According to HSE06 multiphonon and radiative capture in SRH statistics, Hg in 800 nm of Ga20In16N36, doped to 4e17 cm⁻³ has a log10(τ_SRH) of -6.05 s.